Computed values

r²SCAN+rVV10 gives a Cl atom (in Cl4W; bonded to W; Cl-W 2.29 Å; one of 2 alike) of the adsorbed product of the step O-H* + WCl5 → O-WCl4* + HCl on α-cristobalite SiO2(101) with 4.9 Q³ silanols/nm² (0.61 nm⁻² coverage) (remark: the product may have lower forms) a height z (z = 0 at the top heavy atom of the adsorbate-free surface) of 1.2 Å.